r2SCAN+rVV10 predicts that amorphous B60N40 at 2.316 g/cm³ (remark: a learned potential made the glass; this method failed its lab check; its conductivities tend to be low) has a thermal conductivity (Allen-Feldman, 300 K) of 1.52 W/(m·K) and a coefficient of thermal diffusivity at 300 K of 0.723 mm²/s.
r2SCAN+rVV10 gives amorphous Ag20Ge12Si11S57 (remark: a learned potential made the glass; this method failed its lab check; its conductivities tend to be low) a thermal conductivity (Allen-Feldman, 300 K) of 0.225 W/(m·K) and a coefficient of thermal diffusivity at 300 K of 0.136 mm²/s.
r2SCAN+rVV10 gives a-Ge6S50Te44 (remark: a learned potential made the glass; this method failed its lab check; its conductivities tend to be low) a thermal conductivity (Allen-Feldman, 300 K) of 0.139 W/(m·K) and a coefficient of thermal diffusivity at 300 K of 0.111 mm²/s.
r2SCAN+rVV10 predicts that amorphous Hf50Ba24Si18La8 oxynitride with 42% N (remark: a learned potential made the glass; this method failed its lab check; its conductivities tend to be low) has a thermal conductivity (Allen-Feldman, 300 K) of 0.555 W/(m·K) and a coefficient of thermal diffusivity at 300 K of 0.275 mm²/s.
r2SCAN+rVV10 gives a-Al0.5Y0.28Sc0.13La0.09O1.5 (remark: a learned potential made the glass; this method failed its lab check; its conductivities tend to be low) a thermal conductivity (Allen-Feldman, 300 K) of 0.979 W/(m·K) and a coefficient of thermal diffusivity at 300 K of 0.416 mm²/s.
r2SCAN+rVV10 gives a-As37Ge24Se39 (remark: a learned potential made the glass; this method failed its lab check; its conductivities tend to be low) a thermal conductivity (Allen-Feldman, 300 K) of 0.168 W/(m·K) and a coefficient of thermal diffusivity at 300 K of 0.119 mm²/s.
r2SCAN+rVV10 predicts that amorphous C54H26Si20 at 1.998 g/cm³ (remark: a learned potential made the glass; this method failed its lab check; its conductivities tend to be low) has a thermal conductivity (Allen-Feldman, 300 K) of 0.762 W/(m·K) and a coefficient of thermal diffusivity at 300 K of 0.438 mm²/s.
r2SCAN+rVV10 gives a-Si0.5La0.21Ti0.19Al0.1O1.845 (remark: a learned potential made the glass; this method failed its lab check; its conductivities tend to be low) a thermal conductivity (Allen-Feldman, 300 K) of 0.747 W/(m·K) and a coefficient of thermal diffusivity at 300 K of 0.370 mm²/s.
r2SCAN+rVV10 gives a-Si–N–H (65 at.% Si, 25 at.% N and 10 at.% H, mass density 2.596 g cm⁻³) (remark: a learned potential made the glass; this method failed its lab check; its conductivities tend to be low) a thermal conductivity (Allen-Feldman, 300 K) of 0.806 W/(m·K) and a coefficient of thermal diffusivity at 300 K of 0.421 mm²/s.
r2SCAN+rVV10 gives a-Si0.67La0.33O1.835 (remark: a learned potential made the glass; this method failed its lab check; its conductivities tend to be low) a thermal conductivity (Allen-Feldman, 300 K) of 0.640 W/(m·K) and a coefficient of thermal diffusivity at 300 K of 0.330 mm²/s.
r2SCAN+rVV10 gives a-Ge22Se52Si14Te12 (remark: a learned potential made the glass; this method failed its lab check; its conductivities tend to be low) a thermal conductivity (Allen-Feldman, 300 K) of 0.142 W/(m·K) and a coefficient of thermal diffusivity at 300 K of 0.114 mm²/s.
r2SCAN+rVV10 predicts that a-Ge28Se55Te17 (remark: a learned potential made the glass; this method failed its lab check; its conductivities tend to be low) has a thermal conductivity (Allen-Feldman, 300 K) of 0.139 W/(m·K) and a coefficient of thermal diffusivity at 300 K of 0.113 mm²/s.
r2SCAN+rVV10 predicts that a-Si0.49C0.4N0.11 (mass density 2.613 g cm⁻³) (remark: a learned potential made the glass; the glass is under strong stress; this method failed its lab check; its conductivities tend to be low) has a thermal conductivity (Allen-Feldman, 300 K) of 1.27 W/(m·K) and a coefficient of thermal diffusivity at 300 K of 0.637 mm²/s.
r2SCAN+rVV10 predicts that amorphous Si58Y37Al5 oxynitride with 15% N (remark: a learned potential made the glass; this method failed its lab check; its conductivities tend to be low) has a thermal conductivity (Allen-Feldman, 300 K) of 0.781 W/(m·K) and a coefficient of thermal diffusivity at 300 K of 0.380 mm²/s.
r2SCAN+rVV10 gives a-SiAlOxNy (Si:Al = 78:22, O:N = 24:76) (remark: a learned potential made the glass; this method failed its lab check; its conductivities tend to be low) a thermal conductivity (Allen-Feldman, 300 K) of 1.37 W/(m·K) and a coefficient of thermal diffusivity at 300 K of 0.649 mm²/s.
r2SCAN+rVV10 predicts that a-As42Sb6Se52 (remark: a learned potential made the glass; this method failed its lab check; its conductivities tend to be low) has a thermal conductivity (Allen-Feldman, 300 K) of 0.151 W/(m·K) and a coefficient of thermal diffusivity at 300 K of 0.111 mm²/s.
r2SCAN+rVV10 gives a-Ti0.78Hf0.22O2 (remark: a learned potential made the glass; this method failed its lab check; its conductivities tend to be low) a thermal conductivity (Allen-Feldman, 300 K) of 1.07 W/(m·K) and a coefficient of thermal diffusivity at 300 K of 0.402 mm²/s.
r2SCAN+rVV10 predicts that amorphous Hf39Zr36La25 oxynitride with 40% N (remark: a learned potential made the glass; this method failed its lab check; its conductivities tend to be low) has a thermal conductivity (Allen-Feldman, 300 K) of 0.775 W/(m·K) and a coefficient of thermal diffusivity at 300 K of 0.342 mm²/s.
r2SCAN+rVV10 gives a-Al0.44Ta0.39Hf0.17O1.975 (remark: a learned potential made the glass; this method failed its lab check; its conductivities tend to be low) a thermal conductivity (Allen-Feldman, 300 K) of 0.779 W/(m·K) and a coefficient of thermal diffusivity at 300 K of 0.327 mm²/s.
r2SCAN+rVV10 predicts that amorphous carbon-hydrogen (80 at.% C and 20 at.% H, mass density 2.796 g cm⁻³) (remark: a learned potential made the glass; the glass is under strong stress; this method failed its lab check; its conductivities tend to be low) has a thermal conductivity (Allen-Feldman, 300 K) of 1.96 W/(m·K) and a coefficient of thermal diffusivity at 300 K of 1.00 mm²/s.
r2SCAN+rVV10 predicts that a-S22Sb22Se24Te32 (remark: a learned potential made the glass; this method failed its lab check; its conductivities tend to be low) has a thermal conductivity (Allen-Feldman, 300 K) of 0.152 W/(m·K) and a coefficient of thermal diffusivity at 300 K of 0.119 mm²/s.
r2SCAN+rVV10 gives a-Ti0.61Pb0.39O1.61 (remark: a learned potential made the glass; this method failed its lab check; its conductivities tend to be low) a thermal conductivity (Allen-Feldman, 300 K) of 0.696 W/(m·K) and a coefficient of thermal diffusivity at 300 K of 0.310 mm²/s.
r2SCAN+rVV10 gives a-Zn–Sn–W–O (22 at.% Zn, 13.4 at.% Sn, 3.9 at.% W and 60.6 at.% O) (remark: a learned potential made the glass; this method failed its lab check; its conductivities tend to be low) a thermal conductivity (Allen-Feldman, 300 K) of 0.760 W/(m·K) and a coefficient of thermal diffusivity at 300 K of 0.294 mm²/s.
r2SCAN+rVV10 gives amorphous Zr60La40 oxide (remark: a learned potential made the glass; this method failed its lab check; its conductivities tend to be low) a thermal conductivity (Allen-Feldman, 300 K) of 0.840 W/(m·K) and a coefficient of thermal diffusivity at 300 K of 0.364 mm²/s.
r2SCAN+rVV10 predicts that a-In17Sb12Se8Te63 (remark: a learned potential made the glass; this method failed its lab check; its conductivities tend to be low) has a thermal conductivity (Allen-Feldman, 300 K) of 0.145 W/(m·K) and a coefficient of thermal diffusivity at 300 K of 0.125 mm²/s.
r2SCAN+rVV10 predicts that a-Al0.66Hf0.24Y0.1O1.62 (remark: a learned potential made the glass; this method failed its lab check; its conductivities tend to be low) has a thermal conductivity (Allen-Feldman, 300 K) of 1.00 W/(m·K) and a coefficient of thermal diffusivity at 300 K of 0.412 mm²/s.
r2SCAN+rVV10 predicts that a-Si0.63Ge0.25Zr0.12O2 (remark: a learned potential made the glass; the cells have voids; this method failed its lab check; its conductivities tend to be low) has a thermal conductivity (Allen-Feldman, 300 K) of 0.691 W/(m·K) and a coefficient of thermal diffusivity at 300 K of 0.394 mm²/s.
r2SCAN+rVV10 predicts that amorphous Al68Mg23B9 oxynitride with 9% N (remark: a learned potential made the glass; this method failed its lab check; its conductivities tend to be low) has a thermal conductivity (Allen-Feldman, 300 K) of 1.38 W/(m·K) and a coefficient of thermal diffusivity at 300 K of 0.573 mm²/s.
r2SCAN+rVV10 gives a-Ca0.4Al0.38Si0.22O1.41 (remark: a learned potential made the glass; this method failed its lab check; its conductivities tend to be low) a thermal conductivity (Allen-Feldman, 300 K) of 0.952 W/(m·K) and a coefficient of thermal diffusivity at 300 K of 0.443 mm²/s.
r2SCAN+rVV10 gives a-Ge0.72Si0.15Bi0.13O1.935 (remark: a learned potential made the glass; the cells have voids; this method failed its lab check; its conductivities tend to be low) a thermal conductivity (Allen-Feldman, 300 K) of 0.490 W/(m·K) and a coefficient of thermal diffusivity at 300 K of 0.271 mm²/s.
r2SCAN+rVV10 gives amorphous Ti74Nb20Pb6 oxide (remark: a learned potential made the glass; this method failed its lab check; its conductivities tend to be low) a thermal conductivity (Allen-Feldman, 300 K) of 1.03 W/(m·K) and a coefficient of thermal diffusivity at 300 K of 0.408 mm²/s.
r2SCAN+rVV10 gives a-As38S62 (remark: a learned potential made the glass; this method failed its lab check; its conductivities tend to be low) a thermal conductivity (Allen-Feldman, 300 K) of 0.192 W/(m·K) and a coefficient of thermal diffusivity at 300 K of 0.136 mm²/s.